r²SCAN+rVV10 gives the reaction MoCl5 → MoCl4* + Cl* at a full inhibitor layer of trimethylamine (bound by NMe3 → C3H8N* + ½ H2; 3.4 per nm²) on bare W(110) slab (cell footprint 1.48 nm²) (remark: not checked against measurements) a transition-state energy referenced to the reactants at infinite separation of -3.48 eV, an activation barrier relative to the adsorbed state of 0.27 eV, a change in transition-state energy on inhibition, inhibited minus uninhibited, most favourable site on each surface of 3.28 eV and an E(adsorbed products) − E(separated reactants) of -3.55 eV. HSE06-D3(BJ)//r²SCAN+rVV10 predicts that the reaction O-[C3H9Si]* + Ru(dmpd)2 → O-Ru(dmpd)* + [C3H9Si]dmpd (Ru(dmpd)2 = bis(2,4-dimethylpentadienyl)ruthenium) at a full inhibitor layer of (dimethylamino)trimethylsilane (bound by SiMe3(NMe2) + H* → SiC3H9* + C2H7N; 2.8 per nm²), less one molecule per cell, on amorphous SiO2 with 4.1 OH per nm² (1.45 nm² cell) (remark: not checked against measurements; from a constrained structure, not a true saddle; one patch of a glass that a learned potential made; the slab has a lower form) has a transition-state energy referenced to the reactants at infinite separation of 2.14 eV and an activation barrier relative to the adsorbed state of 2.96 eV. ωB97M-V//r²SCAN+rVV10 predicts that the reaction [C5H7O2]* + Hf(NMe2)4 → NMe2* + [C5H7O2]Hf(NMe2)3* (Hf(NMe2)4 = tetrakis(dimethylamido)hafnium) at a full inhibitor layer of acetylacetone (enol) (bound by Hacac + OH* → C5H7O2* + H2O; 3.6 per nm²), less one molecule per cell, on amorphous Al2O3 with 7.2 OH per nm² (1.11 nm² cell) (remark: not checked against measurements; an unconfirmed saddle; one patch of a glass that a learned potential made; the slab has a lower form) has a transition-state energy referenced to the reactants at infinite separation of 1.29 eV and an activation barrier relative to the adsorbed state of 2.26 eV. RPBE//r²SCAN+rVV10 predicts that the reaction C6H4N3* + H2O → benzotriazole + OH* at a full inhibitor layer of benzotriazole (bound by benzotriazole → C6H4N3* + ½ H2; 4.7 per nm²) on bare Cu(111) slab (cell footprint 1.48 nm²) (remark: r2SCAN+rVV10 missed its lab check on layers' densities and losses) has a transition-state energy referenced to the reactants at infinite separation of 0.23 eV and an E(adsorbed products) − E(separated reactants) of 0.16 eV.